Calculated properties

HSE06 run on In2AlPAs2 (P1), Si substituting for Al (next to 4 As), 1 in 4 (remark: doubtful) finished: theoretical largest spacing between adjacent energy levels near the Fermi level = 0.805 eV, total magnetization of the cell = 0.000 μB, largest single-site spin moment (m_max) = 0.000 μB
GGA-PBEsol run on AlGa3Se2S2 (P3m1) finished: theoretical largest spacing between adjacent energy levels near the Fermi level = 1.205 eV, theoretical energy of the lowest unoccupied state relative to the highest occupied state = 1.205 eV
N12 run on Sr2CuSi2O7 (P-421m), K substituting for Sr, 1 in 8 finished: theoretical largest spacing between adjacent energy levels near the Fermi level = 3.033 eV, theoretical energy of the lowest unoccupied state relative to the highest occupied state = 0.000 eV
HISS run on Al3In5As8 (Pm), neutral vacancy on the As sublattice (V_As) (site 8 of 8), supercell size: 32 atoms finished: theoretical largest spacing between adjacent energy levels near the Fermi level = 0.600 eV, theoretical energy of the lowest unoccupied state relative to the highest occupied state = 0.000 eV